zircon-type NbBO4 by a fit to the RPA's screening (on r2SCAN's bands) => range-separation parameter μ 1.50 Å⁻¹
CsPbI3 [Pnma] by a fit to the RPA's screening (on r2SCAN's bands) => range-separation parameter μ 1.13 Å⁻¹
CaPtTeO6 [P312] by a fit to the RPA's screening (on r2SCAN's bands) => range-separation parameter μ 1.40 Å⁻¹
SrY2O4 [Pnma] by a fit to the RPA's screening (on r2SCAN's bands) => range-separation parameter μ 1.42 Å⁻¹
Ag2ZnSiS4 [Pc] by a fit to the RPA's screening (on r2SCAN's bands) => range-separation parameter μ 1.28 Å⁻¹
CuAlTe2 [I-42d] by a fit to the RPA's screening (on r2SCAN's bands) => range-separation parameter μ 1.17 Å⁻¹
Cu2Ga2Se3S [C2] by a fit to the RPA's screening (on r2SCAN's bands) => range-separation parameter μ 1.24 Å⁻¹
Ag2CdSiTeSe3 [Cm] by a fit to the RPA's screening (on r2SCAN's bands) => range-separation parameter μ 1.19 Å⁻¹
CuAlSeS [Cc] by a fit to the RPA's screening (on r2SCAN's bands) => range-separation parameter μ 1.26 Å⁻¹
GaAl2P3 [Cc] by a fit to the RPA's screening (on r2SCAN's bands) => range-separation parameter μ 1.22 Å⁻¹
MgCdSeS [P3m1] by a fit to the RPA's screening (on r2SCAN's bands) => range-separation parameter μ 1.19 Å⁻¹
chalcopyrite MgSnAs2 by a fit to the RPA's screening (on r2SCAN's bands) => range-separation parameter μ 1.13 Å⁻¹
AgCuAl2O4 [P-6m2] by a fit to the RPA's screening (on r2SCAN's bands) => range-separation parameter μ 1.41 Å⁻¹
ZnBeO2 [I-42d] by a fit to the RPA's screening (on r2SCAN's bands) => range-separation parameter μ 1.49 Å⁻¹
Y2Hf2O5S2 [I4/mmm] by a fit to the RPA's screening (on r2SCAN's bands) => range-separation parameter μ 1.35 Å⁻¹
zinc-blende ZnS [F-43m] by a fit to the RPA's screening (on r2SCAN's bands) => range-separation parameter μ 1.29 Å⁻¹
Sr3Al2O6 [R-3m] by a fit to the RPA's screening (on r2SCAN's bands) => range-separation parameter μ 1.34 Å⁻¹
Bi2TeSe2 [Pnma] by a fit to the RPA's screening (on r2SCAN's bands) => range-separation parameter μ 1.17 Å⁻¹
ordered GaSb0.125As0.875 [F-43m] by a fit to the RPA's screening (on r2SCAN's bands) => range-separation parameter μ 1.20 Å⁻¹
Cd2ZnO3 [Imm2] by a fit to the RPA's screening (on r2SCAN's bands) => range-separation parameter μ 1.28 Å⁻¹
Ba3Al3N5 [P-1] by a fit to the RPA's screening (on r2SCAN's bands) => range-separation parameter μ 1.32 Å⁻¹
Lu6WO12 [R-3] by a fit to the RPA's screening (on r2SCAN's bands) => range-separation parameter μ 1.45 Å⁻¹
YScSe3 [Cmcm] by a fit to the RPA's screening (on r2SCAN's bands) => range-separation parameter μ 1.27 Å⁻¹
zinc-blende GaP [F-43m] by a fit to the RPA's screening (on r2SCAN's bands) => range-separation parameter μ 1.24 Å⁻¹